With B3LYP-D4/C-PCM with no outer waters, we obtain for aqueous-phase [WO(HO2)(H2O2)(O2)(OH)] (roughly pentagonal bipyramidal, singlet, ligand bound by 3 O and 2 OH, protonated at O and coordinated O ×2; ligand, in any protonation state: peroxide) a min. W–O bond length (ligand O) of 1.932 Å, a longest bond length from W to the ligand's O of 1.987 Å, a shortest bond length from W to the ligand's OH of 2.174 Å, a longest bond length from W to the ligand's OH of 2.557 Å, a W–oxo bond length of 1.705 Å and a r(W-OH) of 1.915 Å.